Calculated properties

We ran r2SCAN meta-GGA on tetragonal CaThSe2 (I41/amd) and found that its ρ is 6.87 g cm⁻³, its cohesive energy is 5.20 eV/atom and its D(EF) is 0.446 per eV per atom. When RbMo3O9 (P6/mmm) is calculated with r2SCAN+rVV10, the ρ is 4.83 g cm⁻³, the energy above the lowest-energy combination of other phases is 18 meV per atom, the cohesive energy is 5.60 eV/atom and the D(EF) is 0.11 per eV per atom. We ran HSE06 hybrid DFT on monoclinic Pr2CoScO6 (P21/c) (remark: 4f levels left out) and found that its computed direct band gap is 4.41 eV. When orthorhombic NdLuO3 (Pnma) (temperature: 300) is calculated with Boltzmann equation in PET-OMat, on a structure that the potential relaxed and DFT didn't, the average lattice thermal conductivity at 300 K from the Boltzmann transport equation with a machine-learned potential is 2.43 W/mK, the lattice thermal conductivity along the most conductive direction at 300 K from the Boltzmann transport equation with a machine-learned potential is 2.80 W/mK, the lattice thermal conductivity along the least conductive direction at 300 K (BTE, machine-learned potential) is 2.16 W/mK, the κL anisotropy (max/min) at 300 K from the phonon BTE with an ML potential is 1.29, the MLIP-BTE average κ_lat at 300 K with no isotope scattering is 2.44 W/mK and the mean ratio of phonon linewidth to phonon frequency at 300 K from the Boltzmann equation with MLIP force constants is 5.4 %. We ran r2SCAN+rVV10 on trigonal Sn2F (P-3m1) and found that its ρ is 5.70 g cm⁻³, its energy above the lowest-energy combination of other phases is 140 meV per atom, its cohesive energy is 3.69 eV/atom and its D(EF) is 0.03 per eV per atom. We ran r2SCAN+rVV10 on hexagonal NaSnAs (P63mc) and found that its m*_DOS,e is 0.90 m_0, its m*e along the lightest axis is 0.25 m_0, its largest principal value of the conduction-band effective mass tensor is 0.36 m_0, its energy separation to the next conduction band at the CBM is 1.11 eV, its hole density-of-states effective mass is 3.31 m_0 and its effective hole mass mh* along the direction of smallest mass is 0.17 m_0. When Li4ZnO3 (C2) is calculated with r2SCAN meta-GGA, the volume per atom is 9.1 Å^3/atom. We ran r2SCAN meta-GGA on orthorhombic Ag3P16I3 (Pmn21) and found that its computed energy gap is 0.55 eV. When rhombohedral ScInO2 (R3m) is calculated with r2SCAN+rVV10, the ρ is 5.38 g cm⁻³, the energy above the lowest-energy combination of other phases is 247 meV per atom, the cohesive energy is 5.74 eV/atom and the D(EF) is 0.05 per eV per atom. We ran r2SCAN meta-GGA on cubic Mn2RhPd (Fm-3m) and found that its formation energy is -0.46 eV/atom. We ran HSE06 hybrid DFT on cubic ZrSn (F-43m) and found that its computed energy gap is 0.59 eV. We ran HSE06 hybrid DFT on ZnSe6 (C2) and found that its computed direct band gap is 1.89 eV. We ran r2SCAN+rVV10 on orthorhombic Hg2SiF6 (P212121) and found that its volume per atom is 14.2 Å^3/atom. When orthorhombic BaNb4O10 (Pmm2) is calculated with r2SCAN meta-GGA, the total magnetic moment per atom is 0.00 μB per atom. We ran HSE06 hybrid DFT on hexagonal RaThN2 (P63/mmc) and found that its computed energy gap is 1.23 eV. We ran r2SCAN meta-GGA on trigonal KPd3Bi4 (P-3m1) and found that its formation energy is -0.32 eV/atom. When tetragonal GaTh2N2 (P4/nmm) is calculated with r2SCAN+rVV10, the total magnetic moment per atom is 0.00 μB per atom. We ran PET-OMAD, anharmonic (SCPH), static frequency at 300 K, on a structure that the potential relaxed and DFT didn't on tetragonal Li2CuSi2 (I41/amd) (temperature: 300) and found that its static frequency of the lowest-lying zone-centre optic mode at 300 K by SCPH with a machine-learning interatomic potential is 126 1/cm. We ran r2SCAN meta-GGA on hexagonal ZrAgSn (P63mc) and found that its volume per atom is 20.7 Å^3/atom. When orthorhombic Y2PtAg (Pmc21) is calculated with r2SCAN meta-GGA, the total magnetic moment per atom is 0.00 μB per atom. We ran r2SCAN+rVV10 on rhombohedral Na2AlO2 (R-3m) and found that its Ep,mid/Ep,max of the three principal plasma energies is 1. When tetragonal Cs3RhCl2F4 (I4/m) is calculated with r2SCAN+rVV10, the computed energy gap is 1.95 eV. When rhombohedral KSbTe2 (R-3m) (temperature: 600, carriers: holes, doping: 19) is calculated with phonons at Γ and the response to a field (r2SCAN+rVV10), the total (electronic + ionic) dielectric constant passed to AMSET is 49.2 and the effective polar phonon energy is 19 meV. When RbHfF5 (P212121) is calculated with r2SCAN meta-GGA (remark: without LO-TO splitting), the maximum zone-center phonon frequency (no LO-TO splitting) is 625 1/cm.